DFT results

Formula, System, Theory, "Shortest interfacial C-Mo bond, adsorbate C to substrate Mo [Å]"
CO/(2×1)-O/Mo(110) with half a monolayer of threefold-site O, associative (non-dissociative) adsorption at 0.89 nm⁻², RPBE, 2.04